formula & symmetry & system & method & remark & result & lab value \\
\hline
Pd$_{12}$In$_{3}$Sb & P4/mmm & neutral indium vacancy (site 2 of 2), 32-atom cell, μ$_{i}$ = μ$_{i}$(pure element) & HSE & doubtful: it includes the strain energy of another functional's geometry & E$_{form}$ 4.0 eV & - \\
InGa5Al2N8 & P-4m2 & - & optB86b-vdW & - & computed width of the largest electronic gap close to E$_{F}$ 1.885 eV; computed HOMO-LUMO gap 1.885 eV & - \\
UPt & R-3m & (11-20) surface, 4.3 Å film & GGA-PBEsol & - & degree of spin polarisation around E$_{F}$ 43.76 % & - \\
Zn4Se3Te & I-42m & neutral Te interstitial, 32-atom cell, from the pure elements & DFT-LDA & doubtful: it includes the strain energy of another functional's geometry & E$_{form}$ 2.2 eV & - \\
(110)-oriented Nb$_{3}$Ru$_{4}$Al surface & P4/mmm & t$_{film}$ = 8.7 Å & HSE & - & workfunction 4.5 eV & - \\
Ca3Pd2 & P4/mbm & - & r²SCAN & - & unit cell dimension a 7.787 Å; c 4.158 Å & - \\
(100)-oriented Ta$_{5}$Co surface & C2/m & t$_{film}$ = 4.8 Å & PBEsol+SOC & - & DOS within ~0.2 eV of E$_{F}$ 1.068 states/eV per atom; largest on-site spin moment 0.979 μ_B; largest magnitude of the atomic orbital moment μ$_{L}$ 0.071 μ_B & - \\
Ca$_{4}$Au$_{8}$SO$_{15}$ & P1 & - & vdW-DF3-opt1 & - & computed width of the largest electronic gap close to E$_{F}$ 1.562 eV; computed HOMO-LUMO gap 1.562 eV & - \\
Zn2STe & Cm & Bi substituting for Te (site 2 of 3), 1 in 9 & MACE-MPA-0+D3(BJ) (machine-learned potential) & - & ΔE$_{sub}$ 1.5 eV & - \\
(100)-oriented SrCu$_{4}$Ga$_{4}$ surface & I4/m & t$_{film}$ = 8.3 Å & BLYP & doubtful: it includes the strain energy of another functional's geometry & γ$_{surf}$ 0.6 J m-2 & - \\
BeCdO2 & I-42d & (110) surface, 9.8 Å film & HSE & - & computed bandgap 3.1 eV & - \\
LaYAlGa & I$\bar{4}$m2 & - & PET-OMAD-S (machine-learned potential) & - & mean atomic volume 24 Å³/atom & - \\
ordered Ga$_{0.5}$Al$_{0.5}$As & P$\bar{3}$m1 & substitutional silicon on the gallium site, site fraction 1/9 & GGA-PBEsol & - & ΔE$_{sub}$ 0.3 eV & - \\
RbK₂PtO₄ & #119 & (100) surface plane, 15.8 Å thick film & HSE & - & computed bandgap 0.0 eV & - \\
Al₂BBiO₆ & No. 5 & - & DFT-LDA & doubtful: it includes the strain energy of another functional's geometry & formation energy referenced to the C2 phases of BiB$_{3}$O$_{6}$ and BiAl$_{3}$O$_{6}$ 3.259 meV per atom & - \\
Ti$_{2}$Si$_{3}$ & P6$_{3}$/mmc & neutral silicon vacancy (7-fold site), periodic cell with 40 atoms & r²SCAN & - & average nearest-neighbor outward relaxation at the defect site -0.032 Å; maximum atomic displacement in the host lattice 0.198 Å & - \\
Sr$_{3}$Ir$_{2}$Ga$_{4}$ & C2/m & - & GGA-PBEsol & - & incompressibility 53 GPa & - \\
Ni5CuAu3 & Imm2 & - & MACE-MPA-0 (machine-learned potential) & - & incompressibility 154 GPa & - \\
Ag$_{2}$InAsSe$_{4}$ & Aem2 & - & r²SCANh & - & computed bandgap 1.8 eV & - \\
(010)-oriented V$_{5}$Cu surface & Cmmm & t$_{film}$ = 6.0 Å & r²SCAN+rVV10 & - & workfunction 4.9 eV & - \\
RaB$_{2}$SnO$_{6}$ & R$\bar{3}$ & neutral interstitial boron, periodic cell with 40 atoms & PBEsol0 & - & computed width of the largest electronic gap close to E$_{F}$ 3.577 eV; total spin moment per cell 1 μ_B; largest on-site spin moment 0.546 μ_B & - \\
zircon-type ZrSiO$_{4}$ & - & - & r²SCAN & - & unit cell dimension a 6.624 Å; c 5.989 Å & a = 6.604, c = 5.979 Å (zircon, powder, synthetic, undoped, X-ray diffraction) \\
CrIr & P4/mmm & - & HSE & - & DOS within ~0.2 eV of E$_{F}$ 0.470 states/eV per atom; mean Fermi velocity ⟨v$_{F}$⟩ 6.977 10⁵ m/s & - \\
Ca2BiF & P21/c & - & HSE & - & computed bandgap 1.5 eV & - \\
MgNi$_{5}$As$_{2}$ & C2/m & - & HSE03 & - & computed bandgap 0.0 eV & - \\
BaFe$_{2}$F$_{8}$ & C2 & neutral fluorine vacancy (site 2 of 4), 33-atom cell, μ$_{i}$ = μ$_{i}$(pure element) & r²SCAN & - & E$_{form}$ 3.9 eV & - \\
Sr$_{2}$CaAl$_{9}$ & R$\bar{3}$m & neutral aluminum vacancy (site 1 of 3), periodic cell with 48 atoms & MS-B86bl & - & DOS within ~0.4 eV of E$_{F}$ 0.381 states/eV per atom & - \\
Rb$_{2}$AgCoCl$_{6}$ & Fm$\bar{3}$m & - & DFT-LDA & - & computed HOMO-LUMO gap 0.085 eV & - \\
(010)-oriented Ga$_{2}$BP$_{3}$ surface & Cm & t$_{film}$ = 10.9 Å & DFT-LDA & - & conduction band minimum below the vacuum level 5.1 eV & - \\
(10$\bar{1}$0)-oriented CdGa$_{2}$HfO$_{6}$ surface & P$\bar{3}$m1 & t$_{film}$ = 8.9 Å & HSEsol & - & computed bandgap 2.8 eV & - \\
Ta$_{3}$MoAsP$_{3}$ & Amm2 & substitutional vanadium on the molybdenum site, 16.7% V substitution & GGA-PBEsol & - & DOS within ~0.4 eV of E$_{F}$ 0.318 states/eV per atom & - \\
CaAg$_{2}$Si$_{2}$ & I4/mmm & neutral antisite silver on the calcium sublattice, periodic cell with 25 atoms & TASK & - & DOS within ~0.4 eV of E$_{F}$ 0.289 states/eV per atom & - \\